Crystal & Symmetry & Theory & Volume per atom [Å3/atom] \\
\hline
LaIr$_{2}$B$_{2}$ & No. 70 & r2SCAN & 15 \\
Ra$_{2}$TeF$_{2}$ & No. 139 & r²SCAN+rVV10 & 29 \\
Li$_{3}$(SO$_{4}$)I & No. 186 & r2SCAN & 14 \\
BiRh2Te2 & P63/mmc & r2SCAN & 24 \\